Simulation summary

rev-vdW-DF2 gives the elementary step CH2C(C)CH* + * → CH2CC* + CH* on Ru(10-11) (remark: this method missed its lab check) an activation energy (E_a) relative to the adsorbed reactant state of 0.66 eV.
r2SCAN+rVV10//rev-vdW-DF2 gives the reaction CHCHCHCC* → CHCHCH* + C2* on Al-terminated RuAl(100) (remark: the same calculation in rev-vdW-DF2 missed its lab check; the barrier may be too low, as DFT didn't follow the whole path) an activation energy (E_a) relative to the adsorbed reactant state of 1.10 eV.
r2SCAN+rVV10//rev-vdW-DF2 predicts that Mo(CH2CHCCH2)_ads → Mo_ads + CH2CHCCH2_ads on molybdenum (110) (remark: the same calculation in rev-vdW-DF2 missed its lab check; a bond is so stretched that an adsorbate may be little more than its pieces) has an activation energy (E_a) relative to the adsorbed reactant state of 0.26 eV.
optB88-vdW//rev-vdW-DF2 gives the decomposition step of surface-bound cyclic CH(O)CHCHCHCHCH to cyclic CCHCH(O)CHCHCH plus adsorbed H on Ir(211) (remark: the same calculation in rev-vdW-DF2 missed its lab check) an activation energy (E_a) relative to the adsorbed reactant state of 0.87 eV.
optB88-vdW//rev-vdW-DF2 gives the decomposition of surface-bound HCN to surface-bound CN and hydrogen adatom on Rh(211) (remark: the same calculation in rev-vdW-DF2 missed its lab check) an activation energy (E_a) relative to the adsorbed reactant state of 0.41 eV and a transition-state energy relative to the gas-phase reactant of -1.65 eV.
optB88-vdW//rev-vdW-DF2 gives CH2NH* dissociation to CH2N* and H* on Mo/Si-terminated t-MoSi2(110) (remark: the same calculation in rev-vdW-DF2 missed its lab check) an activation energy (E_a) relative to the adsorbed reactant state of 1.47 eV and a transition-state energy relative to the gas-phase reactant of -0.61 eV.
r2SCAN+rVV10//rev-vdW-DF2 predicts that the reaction RhH(PF3)4* → RhH(PF3)3* + PF3* on Si-terminated MnP-type RhSi(011) (axes b < a < c) precovered with 5.1 I per nm² (1.58 nm² cell) (remark: the same calculation in rev-vdW-DF2 missed its lab check on clean surfaces' barriers; the layer rearranges into a higher form than its reference, and a lower one may exist; the search may have missed a lower arrangement of the layer) has an activation energy (E_a) relative to the adsorbed reactant state of 0.98 eV and a transition-state energy relative to the gas-phase reactant of 0.46 eV.
r2SCAN+rVV10//rev-vdW-DF2 predicts that the surface reaction CHOH(a) → COH(a) + H(a) on the N termination of ε-TaN(10-11) (remark: the same calculation in rev-vdW-DF2 missed its lab check) has an activation energy (E_a) relative to the adsorbed reactant state of 0.77 eV.
r2SCAN+rVV10//rev-vdW-DF2 gives SiCl2OC(CH3)(CHC(CH3)(O))* → acac* + SiCl2* on Ni/Si-terminated NiSi(111) (acac: acetylacetonate) (remark: the same calculation in rev-vdW-DF2 missed its lab check; the surface itself rearranges) an activation energy (E_a) relative to the adsorbed reactant state of 1.22 eV.